DFT results

- restructured a-Si3N4 with NH2 and NH, one impact of a neutral 25 eV Ne atom, incident along the normal, aimed at a point 0.1 Å from the highest Si atom, on a line that passes 0.60 Å from H 0.7 Å above the top and 0.66 Å from N at the top, slab at 0 K: r2SCAN molecular dynamics (remark: one trajectory, not a mean; a learned potential made the glass) maximum recoil energy of any H target atom 4.97 eV